LDA predicts that a nanosheet of S2W has a highest zone-centre vibration of the computed cell of 442.0 cm⁻¹.
HSE06@PBE gives a nanosheet of monoclinic BiSbTe3 [#10] (1 ML) an electron affinity of 4.1 eV.
rev-vdW-DF2 gives a nanosheet of monoclinic MoS4Ta [#8] (1 ML) a density of states within about 0.2 eV of the Fermi level of 0.464 states/eV per atom.
PBEsol+D3(BJ) gives a nanosheet of monoclinic BiInTe3 [#12] (layer count 2) (remark: doubtful: the gap is so narrow that the bands may be crossed or inverted) a computed band gap of 0.1 eV.
GGA-PBEsol gives rhombohedral COTi2(10-10) surface [#166] (5.2-Å-thick slab) a mean distance to the nearest neighbour of 1.956 Å, a distance between the film's outermost nuclei of 4.263 Å and a shortest distance between two atoms of 1.915 Å.
MACE-MPA-0+D3(BJ) (machine-learned potential) gives Mg2CdZnO4 [P3m1] a volume of 13 Å³ per atom.
HSE06@PBE gives a nanosheet of tetragonal MgO2Pb [#99] (layer count 2) an electron affinity of 2.2 eV.
GGA-PBEsol gives hexagonal-diamond Ge(10-10) surface [#194] (H-terminated 10.4 Å slab) a computed band gap of 0.7 eV.
PBE+D3 predicts that monoclinic ordered InSe0.5S0.5 [#6] (remark: doubtful: it includes the strain energy of another functional's geometry) has a formation energy of -0.6 eV per atom.
r2SCAN+rVV10 gives NbWMo2 [Cmm2] a density of states within about 0.2 eV of the Fermi level of 0.443 states/eV per atom and a mean Fermi velocity of 7.281 10⁵ m/s.
GGA-PBEsol gives Rh2O3(II)-type In2O3(010) surface (5.5-Å-thick slab) a mean distance to the nearest neighbour of 2.086 Å, a distance between the film's outermost nuclei of 4.792 Å and a shortest distance between two atoms of 2.009 Å.
GGA-PBE gives Li_Zn (site 2 of 3) in rhombohedral ordered Cd0.25Zn0.75O [#160] (1 out of 12) a lattice constant a of 3.320 Å, a lattice constant c of 33.25 Å, a mean distance from the doped site to its 4 nearest neighbours of 2.023 Å and a change in volume per atom of -1.075 %.
HSE predicts that the (11-20) surface of CuPt-ordered In2PAs [R3m] (10.6 Å film) has a computed smallest direct gap of 1.601 eV.
When Cu2GeSe3 (Imm2) is measured, the formation enthalpy is -173.9 kJ/mol (298 K, EMF). PET-OMat-S (machine-learned potential) predicts that orthorhombic Cu2GeSe3 has a formation energy of -0.2 eV per atom.
WC predicts that orthorhombic CrMoN2 [#25] has a density of states within about 0.4 eV of the Fermi level of 0.624 states/eV per atom.
r²SCAN gives Si substituting for Al (next to 8 Al and 4 Cu) in CuAl3 [C2/m] (1 in 27) (remark: doubtful: it includes the strain energy of another functional's geometry) a substitution energy of 0.6 eV.